Computed values

We ran WC on a (11-20)-oriented ZnCdSeTe surface (R3m, rhombohedral) (8.8 Å thick film) and found that its surface energy γ is 0.37 J/m². When a (010)-oriented FeB-type hafnium monosilicide surface (7.6 Å thick film) is calculated with PBE, the surface energy γ is 1.83 J/m². We ran PBEsol on the (0001) surface of Li3Ga2 (R-3m) (4.6 Å film) and found that its surface energy γ is 0.75 J/m². When the (010) surface of TiSi (Cmmm) (16.4 Å film) is calculated with LDA, the surface energy γ is 1.49 J/m². We ran WC on a (101)-oriented ThCr2Si2-type Co<sub>2</sub>SrP<sub>2</sub> surface (3.5 Å thick film) (remark: doubtful: it includes the strain energy of another functional's geometry) and found that its surface energy γ is 1.54 J/m². When a (010)-oriented In<sub>2</sub>Sc<sub>2</sub>YN<sub>5</sub> surface (Imm2, orthorhombic) (4.6 Å thick film) is calculated with LDA, the surface energy γ is 1.10 J/m². We ran r²SCAN on the (001) surface plane of manganese molybdate (MnMoO<sub>4</sub>) (P2/c, monoclinic) (4.7 Å thick film) (remark: not the ground state; doubtful: it includes the strain energy of another functional's geometry) and found that its surface energy γ is 0.70 J/m². When the (10-11) surface plane of tin triphosphide (SnP<sub>3</sub>) (R-3m, rhombohedral) (5.4 Å thick film) is calculated with PBEsol, the surface energy γ is 0.40 J/m². When the (111) surface of Cu (Fm-3m) (6.3 Å film) is calculated with LDA, the surface energy γ is 1.82 J/m². As measured, Cu (Fm-3m) has a mean surface energy of 1.78 J/m². When a (110)-oriented MgAgAs-type PbAuY surface (4.8 Å thick film) is calculated with PBEsol, the surface energy γ is 1.10 J/m². We ran r²SCAN on the (100) surface of ZrPtSi2 (Pmn21) (8.1 Å film) (remark: doubtful: it includes the strain energy of another functional's geometry) and found that its surface energy γ is 1.19 J/m². When a (11-20)-oriented KCsBr<sub>2</sub> surface (P-3m1, trigonal) (4.7 Å thick film) is calculated with PET-OMat-S (machine-learned potential), the surface energy γ is 0.13 J/m². We ran MACE-MPA-0+D3(BJ) (machine-learned potential) on a (100)-oriented orthorhombic strontium stannate surface (Pnma, orthorhombic) (11.6 Å thick film) and found that its surface energy γ is 1.48 J/m². When a (11-20)-oriented TiSiC<sub>2</sub> surface (P6<sub>3</sub>mc, hexagonal) (4.8 Å thick film) is calculated with PBE, the surface energy γ is 1.95 J/m². When the (110) surface of MnCoPdNi (Pmm2) (8.5 Å film) is calculated with PBE (remark: doubtful: it includes the strain energy of another functional's geometry), the surface energy γ is 1.61 J/m². When the (110) surface plane of lithium arsenide (Li<sub>3</sub>As) (Fm-3m, cubic) (15.2 Å thick film) is calculated with LDA (remark: doubtful: it includes the strain energy of another functional's geometry), the surface energy γ is 0.78 J/m². We ran PBE on a (101)-oriented NiCoSi<sub>4</sub> surface (P4/mmm, tetragonal) (9.2 Å thick film) (remark: doubtful: it includes the strain energy of another functional's geometry) and found that its surface energy γ is 1.25 J/m². We ran PET-OMAD-S (machine-learned potential) on the (100) surface plane of tantalum arsenide (TaAs) (I4<sub>1</sub>md, tetragonal) (5.1 Å thick film) and found that its surface energy γ is 2.46 J/m². We ran LDA on the (111) surface of Pd3Li (Pm-3m) (6.7 Å film) (remark: doubtful: it includes the strain energy of another functional's geometry) and found that its surface energy γ is 1.60 J/m². We ran SCAN on a (11-20)-oriented Cs<sub>6</sub>O<sub>2</sub>ICl surface (P-6m2, hexagonal) (12.2 Å thick film) (remark: doubtful: it includes the strain energy of another functional's geometry) and found that its surface energy γ is 0.10 J/m². We ran PBE on the (010) surface of HfNbN2 (C2/m) (7.7 Å film) and found that its surface energy γ is 2.39 J/m². We ran MACE-MPA-0+D3(BJ) (machine-learned potential) on a (001)-oriented B1 yttrium nitride surface (4.9 Å thick film) and found that its surface energy γ is 1.25 J/m². We ran PET-MAD-S 1.6 (machine-learned potential) on a (100)-oriented D0a AlCu<sub>3</sub> surface (6.4 Å thick film) and found that its surface energy γ is 1.63 J/m². We ran LDA on the (11-20) surface of CoNiGeSi3 (R3m) (3.9 Å film) (remark: doubtful: it includes the strain energy of another functional's geometry) and found that its surface energy γ is 1.69 J/m². When a (0001)-oriented quartz-type germanium dioxide surface (7.6 Å thick film) is calculated with PBE+D3 (remark: doubtful: it includes the strain energy of another functional's geometry), the surface energy γ is 0.96 J/m². When the (100) surface of CdHg4S5 (Imm2) (6.2 Å film) is calculated with LDA (remark: doubtful: it includes the strain energy of another functional's geometry), the surface energy γ is 0.48 J/m². We ran MACE-MPA-0 (machine-learned potential) on a (100)-oriented CoFeB<sub>2</sub> surface (Pmn2<sub>1</sub>, orthorhombic) (4.5 Å thick film) and found that its surface energy γ is 2.74 J/m². We ran PBEsol on a (100)-oriented Zn<sub>4</sub>MgS<sub>5</sub> surface (I-4, tetragonal) (4.3 Å thick film) and found that its surface energy γ is 0.79 J/m². When a (101)-oriented MnFe surface (P4/mmm, tetragonal) (15.8 Å thick film) is calculated with PBEsol (remark: doubtful), the surface energy γ is 2.98 J/m². When a (010)-oriented Sn<sub>2</sub>GeSeTe<sub>2</sub> surface (P2<sub>1</sub>/m, monoclinic) (8.7 Å thick film) is calculated with SevenNet-0 (machine-learned potential), the surface energy γ is 0.13 J/m². We ran LDA on a (010)-oriented Zr<sub>2</sub>SiGe surface (P2<sub>1</sub>/m, monoclinic) (5.8 Å thick film) (remark: doubtful: it includes the strain energy of another functional's geometry) and found that its surface energy γ is 2.02 J/m². We ran SevenNet-0 (machine-learned potential) on a (100)-oriented MgLi<sub>4</sub> surface (C2/m, monoclinic) (20.5 Å thick film) and found that its surface energy γ is 0.36 J/m².